First-principles data

Calculations on tetragonal mercury indium aluminum telluride (HgInAlTe4) in No. 82 with derived from HSE06, and from the study of doping limits (r2SCAN+rVV10, against HSE06's band edges) yield an energy difference between the n-type and p-type doping limits of 1.04 eV.

With derived from HSE06, and from the study of doping limits (r2SCAN+rVV10, against HSE06's band edges), we obtain for cubic indium aluminum antimonide (InAl3Sb4) in No. 215 an energy difference between the n-type and p-type doping limits of 2.05 eV.